{"formula": "PbGeSi16C2", "sg": "Cm", "xc": "PBEsol", "remark": "doubtful: the cell and its end members may not have kept one structure", "energy of mixing ΔE_mix (reference states: GeSi8C and PbSi8C, both in space group R3m) [meV/atom]": -3.963}